First-principles data

Task: estimate the GGA-PBEsol result for C at a Σ = 11 (332)[1-10] symmetric tilt GB in body-centred cubic W (one solute per 0.94 nm² of boundary area) (remark: the same calculation in r2SCAN missed its lab check).
Answer: minimum segregation energy over all sites, relative to an interstitial site in bulk W (negative if bound) -2.77 eV

Task: estimate the rev-vdW-DF2 on r²SCAN+rVV10 geometries result for one HF molecule in densified amorphous SiO2 network (at one cell's bottleneck, in a ring of 9 Si and 9 O atoms, centred 1.9 Å from the nearest atom of the undisturbed glass, closest contact H to O 1.55 Å) (remark: not checked against measurements; the glass is a bond-switching model; a lower path may be missing).
Answer: activation energy of permeability (peak of the lowest-barrier path across the glass, gas-phase reference) 0.74 eV and energy barrier for diffusion along the easiest path through the glass (highest point minus lowest-energy site) 1.05 eV

Q: What does PBEsol on HSE06 geometries give for a Ga–Ga defect pair (Ga_Mg–Ga_Mg) in magnesium monoxide (Fm-3m, no. 225) (charge -1, spin 1/2, about C2h symmetry, nucleus: Ga with 5 O at 2.13 to 2.44 Å, part of the defect and with the most spin, mean of 2 alike) (remark: this charge is never the stable one)?
A: The ⁶⁹Ga nuclear quadrupole coupling eQV_zz/h is 5.46 MHz and the local spin population from Voronoi analysis is 0.241 electrons.

Q: What does r²SCAN+rVV10 give for a Zr atom (in C12H33N4Zr; bonded to 4 N, and to O of the surface) of reacted Zr(NEtMe)4 (turned into C12H33N4Zr (with H from the slab, on O)) on amorphous Al2O3 with 7.2 OH per nm² (coverage 0.45 per nm²) (remark: one small patch, and a learned potential made the glass; the surface is metastable, as it has a lower form; other products may be lower)?
A: The minimum Zr–N bond length is 2.04 Å, the length of the longest zirconium–nitrogen bond is 2.38 Å, the adsorbate–surface Zr–O bond length is 2.24 Å and the vertical position with respect to the top non-H surface atom prior to adsorption is 1.6 Å.

Task: estimate the rev-vdW-DF2 result for the dissociation of adsorbed HCOOH into adsorbed HCO and adsorbed OH on Ru(0001) bearing 2.5 acetylacetonate ligands per nm² (1.59 nm² cell, acac: acetylacetonate) (remark: this method missed its lab check on clean surfaces' barriers; an adsorbed state may be short-lived).
Answer: E_a,rev (from separately adsorbed products) 0.92 eV

Q: What does r²SCAN ΔSCF on r²SCAN+rVV10 geometries give for a surface Ir atom (bonded to 9 Ir, and to N of the adsorbate; 1.1 Å below the adsorbate-free surface's top heavy atom) beside reacted SiH3(NEt2) (split into C4H11NSi (on Ir and O), OH (with O from the slab, with no bond to the surface) and H (on Ir)) on Ir(111), with a quarter layer of O in fcc hollows (2×2) (coverage 0.98 per nm²) (remark: its lab check passed, but had no case like this; other products may be lower)?
A: The BE(Ir 4f7/2) relative to the Fermi edge with single-line experimental calibration is 60.71 eV, the iridium 4f7/2 core-electron binding energy shift (ΔCEBE) from the same level in the substrate is -0.10 eV, the ΔBE_initial(Ir 4f7/2) vs. substrate peak is -0.15 eV and the final-state term of ΔE_B(Ir 4f7/2) relative to the substrate peak is 0.05 eV.

Q: What does ωB97M-V//ωB97X-D3(BJ) give for the protonolysis channel of the gas-phase NbI5 + CH3CH(CH3)OH reaction leading to Nb(CH3CH(CH3)O)I4 + HI?
A: The quantum tunnelling correction factor at 100 °C from the Eckart model for the highest transition state is 1, the quantum tunnelling correction factor at 200 °C from the Eckart model for the highest transition state is 1, the quantum tunnelling correction factor at 300 °C from the Eckart model for the highest transition state is 1 and the quantum tunnelling correction factor at 400 °C from the Eckart model for the highest transition state is 1.

Q: What does PBEsol on r²SCAN geometries give for an extra Ag atom in organosilicate glass (SiCOH) with one methyl group to three Si (charge +1, mean over cells) (remark: not checked against measurements; the glass is a bond-switching model)?
A: The migration energy barrier to a distance of 10 Å, referenced to the lowest site is 0.49 eV.